{"formula": "strontium zincate (SrZnO2)", "sg": "Pnma, orthorhombic", "xc": "a thermal average over PBEsol's bands (fitted to HSE06's)", "n-type conductivity effective mass from HSE06 bands [m_0]": 0.357}